Simulation summary

| formula | case | functional | HOMO energy at 0.25 Å [eV] | HOMO energy at 0.3 Å [eV] | HOMO energy at 0.35 Å [eV] | HOMO energy at 0.4 Å [eV] | HOMO energy at 0.45 Å [eV] | HOMO energy at 0.5 Å [eV] |
|---|---|---|---|---|---|---|---|---|
| neutral H atom interacting with a neutral Ba atom in vacuum | energetically lowest electronic state obtained | scalar-relativistic r²SCAN | -2.75 | -2.75 | -2.83 | -2.82 | -3.05 | -3.02 |